{"compound": "C49 zirconium disilicide", "system": "(001) surface, 3.7 Å thick", "method": "r²SCAN", "electron work function [eV]": 4.24, "experiment": "ZrSi2 (Cmcm): work function 3.8 eV (298 K)"}
{"compound": "Mo2Nb", "space_group": "P-3m1", "system": "(10-10) surface, 15.5 Å thick", "method": "WC", "electron work function [eV]": 4.07}
{"compound": "PdSSe", "space_group": "Pca21", "system": "(010) surface, 17.1 Å thick", "method": "PBEsol", "electron work function [eV]": 4.40}
{"compound": "nickel monoaluminide", "system": "(110) film, with a thickness of about 8 Å", "method": "PBEsol", "electron work function [eV]": 4.79}
{"compound": "CoIrSi2", "space_group": "P21", "system": "(001) surface, 4.6 Å thick", "method": "PBE", "electron work function [eV]": 4.71}
{"compound": "Si4TaW", "space_group": "Cmmm", "system": "(010) surface, 16.0 Å thick", "method": "PBEsol", "electron work function [eV]": 4.33}
{"compound": "L10 iron palladium", "system": "(110) surface, 3.8 Å thick", "method": "PBE", "electron work function [eV]": 4.62}
{"compound": "MoS2Te2W", "space_group": "Pm", "system": "sheet, 2-layer-thick film", "method": "LDA", "electron work function [eV]": 5.08}
{"compound": "SeTeW", "system": "neutral W_Te in a sheet, with +1.2% equibiaxial in-plane strain applied to a 36-atom cell", "method": "r²SCAN+rVV10", "remark": "doubtful", "electron work function [eV]": 4.58}
{"compound": "Al3CoCuRu", "space_group": "Amm2", "system": "(010) surface, 6.2 Å thick", "method": "PBEsol", "electron work function [eV]": 4.86}
{"compound": "CoCuTe4", "space_group": "P21/c", "system": "(001) surface, 6.3 Å thick", "method": "vdW-DF", "electron work function [eV]": 4.67}
{"compound": "CoRh", "space_group": "Pmmn", "system": "(100) surface, 7.8 Å thick", "method": "r²SCAN", "remark": "doubtful", "electron work function [eV]": 4.49}